Simulation summary

Calculations on Cs2MnF6 (cesium hexafluoromanganate(IV)) in P-3m1, trigonal (under biaxial strain of -1% in the (0001) plane) with GGA-PBEsol yield a largest local magnetic moment (spin contribution) of 2.694 μB, an E_MCA (positive: easy axis, negative: easy plane) of 0.008 meV/atom, a magnetocrystalline anisotropy energy density (positive for an easy axis) of 0.072 MJ/m³, a local orbital moment on the most magnetic species of -0.024 μB, an E_strain of 0.914 meV/atom and a mean in-plane stress σ∥ (positive = tensile) of -0.570 GPa.
With HSE, we obtain for Br5Li2Mn in Cm, monoclinic a largest local magnetic moment (spin contribution) of 3.965 μB.
Calculations on Li2InNiF8 in Cmmm (at 6 GPa) with r²SCAN yield a largest local magnetic moment (spin contribution) of 0.892 μB.
With PBEsol+SOC, we obtain for C14H22CuN4 in P-1, triclinic a largest local magnetic moment (spin contribution) of 0.518 μB and a maximum absolute local orbital moment of 0.023 μB.
With HSEsol, we obtain for F6GaKNi in P312, trigonal (up-up-down magnetic order) a largest local magnetic moment (spin contribution) of 1.780 μB.
With HSE, we obtain for La4Ni3O10Pt in P-1, triclinic (under biaxial strain of -2% in the (001) plane) a largest local magnetic moment (spin contribution) of 1.719 μB, an E_strain of 7.889 meV/atom and a mean in-plane stress σ∥ (positive = tensile) of -4.657 GPa.
With r²SCAN, we obtain for CrFeO6Sr4 in C2/m, monoclinic a largest local magnetic moment (spin contribution) of 3.499 μB.
With PBEsol+SOC, we obtain for Al3GaMn3O12Y in R-3, rhombohedral (up-up-down magnetic order) a largest local magnetic moment (spin contribution) of 3.629 μB, a maximum absolute local orbital moment of 0.010 μB and an energy relative to the solution from a ferromagnetic initial guess of -24.61 meV per Mn atom.
Calculations on Ba4CuO5 in I4/m (on the lattice of Ca4CuO5) with BEEF-vdW yield a largest local magnetic moment (spin contribution) of 0.565 μB.
Calculations on Cl6Cs2KV in Fm-3m, cubic with PBEsol+SOC yield a largest local magnetic moment (spin contribution) of 1.848 μB and a maximum absolute local orbital moment of 0.107 μB.
Calculations on Ba3O3S4V2 in P63, hexagonal with HSEsol yield a largest local magnetic moment (spin contribution) of 1.877 μB.
Calculations on AlCuFe in P4/nmm, tetragonal (90° spin spiral) with GGA-PBEsol yield a largest local magnetic moment (spin contribution) of 1.533 μB, a total energy with respect to the ferromagnetically initialised state of 151.3 meV per Fe atom and a N(E) within ~0.4 eV of EF of 0.770 states/eV per atom.
With MVS, we obtain for As2La2MnS2Zn in P-4m2, tetragonal a largest local magnetic moment (spin contribution) of 4.131 μB.
Calculations on In2NiO6Sn in R3, rhombohedral with GGA-PBEsol yield a largest local magnetic moment (spin contribution) of 1.568 μB.
Calculations on Br2IV in Ama2, orthorhombic (90° spin spiral) with DFT-LDA yield a largest local magnetic moment (spin contribution) of 1.625 μB and a ΔE vs. the state converged from a ferromagnetic initial guess of 3.669 meV per V atom.
Calculations on Ba3Fe2O9Sr in P-3m1, trigonal with r2SCAN+SOC yield a largest local magnetic moment (spin contribution) of 2.470 μB and a maximum absolute local orbital moment of 0.003 μB.
Calculations on NdS2 in P21/c with GGA-PBEsol yield a largest local magnetic moment (spin contribution) of 2.887 μB.
Calculations on Hf3Co2Cu2 in I4/mmm (at 3 GPa) with r²SCAN (remark: doubtful: two programs disagree under PBEsol) yield a largest local magnetic moment (spin contribution) of 1.362 μB.
Calculations on Y3Ni2MnAl3 in P-62m (spins 120° spiral) with DFT-LDA yield a largest local magnetic moment (spin contribution) of 1.871 μB.
With N12, we obtain for Rb4TiVF10 in C2/m a largest local magnetic moment (spin contribution) of 2.075 μB.
With revPBE0, we obtain for MnO6PdPt in P312, trigonal a largest local magnetic moment (spin contribution) of 3.081 μB.
Calculations on O (oxygen) in P41212, tetragonal (P = 4 GPa) with r2SCAN+D3(BJ) yield a largest local magnetic moment (spin contribution) of 0.836 μB.
Calculations on ReF6 in R-3 (at 2 GPa) with r2SCAN+D3(BJ) yield a largest local magnetic moment (spin contribution) of 0.530 μB.
With SOGGA11, we obtain for hexagonal gadolinium oxide (under biaxial strain of +1.5% in the (10-10) plane) a largest local magnetic moment (spin contribution) of 6.780 μB, an E_strain of 1.157 meV/atom and a mean in-plane stress σ∥ (positive = tensile) of 1.169 GPa.
Calculations on BaSrCaFeO6 in P42/mmc with HSE yield a largest local magnetic moment (spin contribution) of 2.630 μB.
With r2SCAN50, we obtain for LaCmBr3Cl3 in P-6, hexagonal a largest local magnetic moment (spin contribution) of 6.654 μB.
Calculations on Ag2NiPd9 in P4/mmm, tetragonal (under biaxial strain of -1% in the (001) plane) with TM (remark: doubtful: the k-mesh, or the interpolation on it, may be too coarse) yield a largest local magnetic moment (spin contribution) of 0.937 μB.
With optB88-vdW+U+SOC, we obtain for Cl4O2PuRb2 in C2/m, monoclinic a largest local magnetic moment (spin contribution) of 1.793 μB and a maximum absolute local orbital moment of 2.262 μB.
With HSE, we obtain for SrCu3Sn4O12 in Im-3 a largest local magnetic moment (spin contribution) of 0.724 μB.
Calculations on KH3Cu2S2O10 in C2/m with revTPSS yield a largest local magnetic moment (spin contribution) of 0.673 μB.
Calculations on CrPt5 in P4/mmm, tetragonal (+1% (001) biaxial strain, out-of-plane dimension fixed) with vdW-DF2 (remark: doubtful) yield a largest local magnetic moment (spin contribution) of 2.314 μB, an E_strain of 4.387 meV/atom and a mean in-plane stress σ∥ (positive = tensile) of 0.240 GPa.
With HSE, we obtain for As2CdCoMgO8 in P1, triclinic (under biaxial strain of -0.8% in the (001) plane) a largest local magnetic moment (spin contribution) of 2.727 μB.